Computed values

Ga$_2$NiS$_4$ in C2/m, no. 12, -4.5% axial strain along [010] at fixed cross-section; r2SCAN+rVV10; magnetic moment 0.00 μ_B/atom
BrCl$_2$Na in R$\bar{3}$m, no. 166; DFT-PBEsol; heat of formation -0.90 eV per atom
ScMo2Al4 in I4/mmm; SevenNet-0 (machine-learned potential); lowest zone-center optical phonon frequency (negative if imaginary) 73.07 1/cm
Ge$_3$SeTe$_2$ in P3m1, no. 156, +2.4% (0001) biaxial strain, out-of-plane dimension fixed; DFT-r2SCAN; computed min. direct gap 0.903 eV
Sr2RuCdO6 in C2/m; DFT-r2SCAN; DOS near E$_F$ (about ±0.2 eV) 0.487 states/eV per atom; degree of spin polarisation around E$_F$ 100 %; maximum atom-resolved spin moment 1.227 μB
Fr$_2$I$_6$InY in Fm$\bar{3}$m, no. 225; DFT-PBEsol; conduction-band effective mass 0.48 m_e
cotunnite-type CaCl$_2$ in Pnma, no. 62; HISS; computed E$_g$ 7.35 eV; vs measured: CaCl2 (Pnnm): band gap 10.5 eV (single crystal, XPS and quantum yield)
Li7TaO6 in R3, -1.5% biaxial strain in the (11-20) plane; DFT-PBEsol; energy difference ΔE with respect to the unstrained lattice 2.425 meV per atom; average in-plane normal stress (+ tensile, − compressive) -2.840 GPa